When HfNiSi (F-43m) is calculated with PBEsol, the Δn (ne − no) is 0.000.

We ran PBEsol on Sc4MgCdS8 (F-43m) and found that its Δn (ne − no) is 0.000.

We ran GAM on Zr4Rh4SbAs3 (P-43m) and found that its Δn (ne − no) is 0.000.

We ran PBEsol on Zn6SnO8 (Fm-3m) and found that its Δn (ne − no) is 0.000.